formula; symmetry; system; functional; remark; result
hafnium cobalt antimonide (Hf₅Co₂Sb); Fmmm; Zr_Hf (3-fold site), 1 in 20; HSE06; doubtful: it includes the strain energy of another functional's geometry; substitution energy -0.09 eV
Cs₅CuO₂Te; P4/mmm; neutral V_O, 36-atom cell, from the pure elements; r²SCAN+D3(BJ); -; formation energy 4.66 eV
barium gold aluminum silicide (Ba₂Au₂Al₆Si₃); I4mm; neutral V_Si (site 2 of 3), 26-atom cell; HSE06; -; density of states within about 0.4 eV of the Fermi level 0.223 states/eV per atom
Ba-Ir-In compound BaIr₄In₆; I4̄2m; (100)-oriented surface, 10.5 Å film; MS-PBEl; -; theoretical band gap 0.00 eV
tin platinum selenide (Sn₄PtSe₁₀); P3̄m1; neutral Seᵢ, 45-atom cell; HSE06; doubtful: the cells may differ in a second way, such as a distortion that only some of them made, so their differences needn't come from the stated change; theoretical gap between filled and empty levels 0.000 eV
indium gallium aluminum arsenide (In₃GaAl₂As₆); Cm; Pb_In (site 2 of 3), 1 in 9; LDA; doubtful: it includes the strain energy of another functional's geometry; substitution energy 1.34 eV
Cu2ZnGeTe4; C2; -; PBEsol; -; volume 26.7 Å³/atom
Pb7S5Se2; P-1; neutral Pb interstitial, 28-atom cell, from the pure elements; PBEsol; -; formation energy 2.69 eV
Cu-Ag-Al compound Cu₅AgAl₉; C2; -; EAM (force field); -; "shear modulus (Hill average) 34.11 GPa; Young's modulus (Hill average) 92.35 GPa; highest zone-centre vibration of the computed cell 292.3 cm⁻¹; energy of mixing from Ag2Al3 and Cu2Al3 in the Immm structure 2.879 meV/atom; Poisson's ratio (Hill average) 0.354; longitudinal speed of sound in a polycrystal 5.574 km/s"
CaZnSn; F-43m; neutral Ca-on-Sn antisite, 24-atom cell, from the pure elements; PBEsol; -; formation energy 2.56 eV
Ba-Ga compound BaGa₃; P6₃/mmc; (101̄1)-oriented surface, 10.9 Å film; r2SCAN; -; surface energy 0.56 J/m2
Fe-Co-Ru-Ga compound FeCoRu₂Ga₄; I4mm; -; r²SCAN+rVV10; doubtful; net magnetic moment 0.24 μB/atom